{"compound": "clean (110)-oriented In0.5Ga0.5As surface", "system": "surface As atom (bonded to 2 Ga and In, and to F of the adsorbate; 0.6 Å below the adsorbate-free surface's top heavy atom) beside reacted XeF2 (split into Xe (with no bond to the surface), F (on Ga) and F (on As)), surface concentration Γ = 0.69 nm⁻²", "method": "r2SCAN ΔSCF on r2SCAN+rVV10 geometries", "remark": "its lab check passed, but had no case like this; the alloy is an ordered stand-in; other products may be lower", "As 3d5/2 chemical shift referenced to the substrate's own As 3d5/2 line [eV]": 1.43, "initial-state term of ΔEB(As 3d5/2) relative to the substrate line [eV]": 1.13, "final-state relaxation term in BE(As 3d5/2) − BE(substrate As 3d5/2) [eV]": 0.30}